When AlMe3 adsorbed on bare θ-TaN(0001), ending in Ta (coverage 1.12 per nm², intact) is calculated with rev-vdW-DF2 (remark: the same calculation in r2SCAN+rVV10 missed its lab check; counts from the monomer, though the vapour can be largely dimers; the surface is metastable, as it has a lower form; at best metastable, as a reacted form is lower in r2SCAN+rVV10), the adsorption energy, negative when adsorption is favourable is -2.19 eV.